transition-state theory on r²SCAN+rVV10 gives the reaction Si-O + H2O → Si-OH + H-O of one molecule with one Si-O bond in glassy La2Si2O7 (for a representative 1.6 Å bond between the Si under attack (bound to 4 O) and the leaving-group O (bound to 1 Si and 2 La, at 124° and 134° to the bond)) (remark: not checked against measurements; a learned potential made the glass; other bonds change too; the search is unsure in glasses with a metal; the highest of 3 saddles; rough, as the saddle's unstable mode wasn't resolved; a higher saddle may lie on the way; no tunnelling or back reaction) a log10 of the rate per bond in s⁻¹ (in equilibrium with the gas at 1 bar, 400 °C) of -3.1 and a log10 of the rate per bond in s⁻¹ (in equilibrium with the gas at 1 bar, 900 °C) of 0.2.